Simulation summary

compound	symmetry	method	result
Ti2 Zn3	#139	r²SCAN	avg. Bader charge (Ti) 1.01 e; avg. Bader charge (Zn) -0.68 e
As1 Nb3 Te3	#176	r²SCAN	avg. Bader charge (Nb) 1.08 e; avg. Bader charge (As) -1.22 e; avg. Bader charge (Te) -0.68 e
Cs1 P3 Si2	#15	r²SCAN	avg. Bader charge (Cs) 0.78 e; avg. Bader charge (Si) 2.04 e; avg. Bader charge (P) -1.62 e
Cr1 Cu2 F9 Tl3	#12	r²SCAN+U	avg. Bader charge (Tl) 0.89 e; avg. Bader charge (Cu) 1.14 e; avg. Bader charge (Cr) 2.04 e; avg. Bader charge (F) -0.78 e
O7 P2 Th1	#205	r²SCAN	avg. Bader charge (Th) 2.99 e; avg. Bader charge (P) 3.92 e; avg. Bader charge (O) -1.55 e
Al5 La2 Zn3	#72	r²SCAN	avg. Bader charge (La) 1.38 e; avg. Bader charge (Zn) -1.42 e; avg. Bader charge (Al) 0.30 e
Al2 B3 H1 O8	#62	r²SCAN	avg. Bader charge (Al) 2.60 e; avg. Bader charge (H) 0.65 e; avg. Bader charge (B) 2.43 e; avg. Bader charge (O) -1.64 e
Al2 Cu2 S3 Te1	#5	r²SCAN	avg. Bader charge (Cu) 0.46 e; avg. Bader charge (Al) 2.26 e; avg. Bader charge (Te) -1.14 e; avg. Bader charge (S) -1.43 e
Pt2 Si1 Yb1	#62	r²SCAN	avg. Bader charge (Yb) 1.56 e; avg. Bader charge (Pt) -1.14 e; avg. Bader charge (Si) 0.72 e
pyrochlore Pr2Ir2O7	-	r²SCAN	avg. Bader charge (Pr) 2.23 e; avg. Bader charge (Ir) 1.78 e; avg. Bader charge (O) -1.15 e
Ce2 La2 O7	#227	r²SCAN	avg. Bader charge (La) 2.18 e; avg. Bader charge (Ce) 2.33 e; avg. Bader charge (O) -1.29 e
Cs1 H5 O6 P2	#15	r²SCAN	avg. Bader charge (Cs) 0.93 e; avg. Bader charge (H) 0.17 e; avg. Bader charge (P) 3.67 e; avg. Bader charge (O) -1.52 e
Cr2SiB2	Cmmm	r²SCAN	avg. Bader charge (Cr) 0.70 e; avg. Bader charge (Si) 0.45 e; avg. Bader charge (B) -0.93 e
Ce1 Sb3 Se8 Tl3	#166	r²SCAN+rVV10	avg. Bader charge (Tl) 0.55 e; avg. Bader charge (Ce) 1.82 e; avg. Bader charge (Sb) 1.04 e; avg. Bader charge (Se) -0.83 e
Ba1 O4	#14	r²SCAN	avg. Bader charge (Ba) 1.67 e; avg. Bader charge (O) -0.42 e
Ga1 Pd12 Sb3	#123	r²SCAN	avg. Bader charge (Pd) -0.22 e; avg. Bader charge (Ga) 0.65 e; avg. Bader charge (Sb) 0.65 e
Ca2 F8 Sr1 V1	#10	r²SCAN+U	avg. Bader charge (Sr) 1.71 e; avg. Bader charge (Ca) 1.70 e; avg. Bader charge (V) 1.64 e; avg. Bader charge (F) -0.84 e
Ge1 P1 Te1	#52	r²SCAN+rVV10	avg. Bader charge (Ge) 0.54 e; avg. Bader charge (P) -0.31 e; avg. Bader charge (Te) -0.23 e
Au1 Co1 Rh2 Sc4	#166	r²SCAN	avg. Bader charge (Sc) 1.56 e; avg. Bader charge (Co) -1.07 e; avg. Bader charge (Rh) -1.75 e; avg. Bader charge (Au) -1.67 e
Au1 Pd2 Sb1	#123	r²SCAN	avg. Bader charge (Pd) -0.16 e; avg. Bader charge (Au) -0.26 e; avg. Bader charge (Sb) 0.57 e
Mn2 P3	#12	r²SCAN	avg. Bader charge (Mn) 0.74 e; avg. Bader charge (P) -0.50 e
Ag2 La1 Pt2	#139	r²SCAN	avg. Bader charge (La) 1.72 e; avg. Bader charge (Pt) -0.89 e; avg. Bader charge (Ag) 0.03 e
Ir1 Si1 Sr1	#198	r²SCAN	avg. Bader charge (Sr) 1.40 e; avg. Bader charge (Ir) -2.31 e; avg. Bader charge (Si) 0.91 e
AuCu3-type UAl3	-	r²SCAN	avg. Bader charge (U) 0.60 e; avg. Bader charge (Al) -0.20 e